Computed values

[r2SCAN] F-decorated O vacancy near the interface of amorphous ZrO₂ on amorphous SiO₂, 1.2 Å into the amorphous ZrO2 from interface 1 (remark: one site in one model; shallow levels aren't counted; includes a wider rearrangement of the stack; its depth differs with its charge): stable charge across the gap of amorphous ZrO2 = 1 e